Computed values

| Compound | Space group | Case | Functional | Remark | Result |
|---|---|---|---|---|---|
| monoclinic HfO2 | P21/c | Sc on Hf's site next to interstitial Cu, charge -1, spin 1/2, about C1 symmetry, nucleus: Hf with 7 O at 2.09 to 2.30 Å and 1 Cu at 2.58 Å, 2.58 Å from the atom with the most spin | r²SCAN on HSE06 geometries | this charge is never the stable one | net spin within the atom's Voronoi cell 0.158 electrons |
| 4H-carborundum | P63mc | O_i–Be_Si center, 4H polytype, charge -1, spin 1/2, on the quasi-cubic site of Si, about Cs symmetry, nucleus: C with 1 O at 1.36 Å and 2 Si at 1.81 Å, with the most spin | r²SCAN on HSE06 geometries | - | net spin within the atom's Voronoi cell 0.677 electrons |
| monoclinic zirconium(IV) oxide | P21/c | Ta_Zr–La_Zr center, charge +1, spin 1/2, about C1 symmetry, nucleus: Zr with 7 O at 2.01 to 2.71 Å, 2.71 Å from the atom with the most spin | r²SCAN on HSE06 geometries | a lower, rearranged state exists | net spin within the atom's Voronoi cell -0.011 electrons |
| diamond cubic Si | Fd-3m | Zn on Si's site next to interstitial Na, charge 0, spin 1/2, about Cs symmetry, nucleus: Si with 4 Si at 2.35 to 2.36 Å, 6.05 Å from the atom with the most spin, mean of 2 alike | DFT-HSE06 | probably depends on the cell's size | net spin within the atom's Voronoi cell 0.025 electrons; N_s↑ − N_s↓ in the atom's PAW sphere 0.001 electrons; spin-up minus spin-down p occupation in the atom's PAW sphere 0.011 electrons; atomic d spin population ρ_d (PAW sphere) 0.001 electrons |
| hexagonal La2O3 | P-3m1 | Hf on La's site next to a vacancy of La, charge -1, spin 1/2, about C1 symmetry, nucleus: La with 7 O at 2.36 to 2.86 Å, 2.86 Å from the atom with the most spin | DD-PBE0 on HSE06 geometries | this charge is never the stable one; not fully relaxed | net spin within the atom's Voronoi cell -0.009 electrons |
| diamond-cubic germanium | Fd-3m | Mg_Ge defect, at the measured lattice, charge -1, spin 1/2, about Cs symmetry, nucleus: Ge with 4 Ge at 2.45 Å, 3.88 Å from the atom with the most spin, mean of 2 alike | DFT-HSE06 | not fully relaxed; probably depends on the cell's size; sensitive to the k-mesh | net spin within the atom's Voronoi cell 0.034 electrons; N_s↑ − N_s↓ in the atom's PAW sphere 0.001 electrons; spin-up minus spin-down p occupation in the atom's PAW sphere 0.021 electrons; atomic d spin population ρ_d (PAW sphere) 0.001 electrons |